First-principles data

At the r2SCAN meta-GGA level, an O atom (bonded to 3 In; 4.00 Å from the defect) at an O vacancy (charge +2; the missing O was bonded to 1 In, 1 Ga and 2 Zn; nearest metals Ga at 2.2 Å, In at 2.4 Å, Zn at 2.7 Å, Zn at 2.9 Å and Ga at 3.3 Å) in amorphous InGaZnO4 generated with a cooling rate of 270 K/ps (remark: not checked against measurements; a learned potential made the glass; without the cell's charged background, about 0.2 eV higher per unit of positive charge; with the core hole its sign may differ) shows an initial-state O 1s core-level binding energy shift relative to the O average in the defect-free film of -0.64 eV and an initial-state chemical shift of the O 1s XPS binding energy from the same atom's defect-free value of -0.12 eV.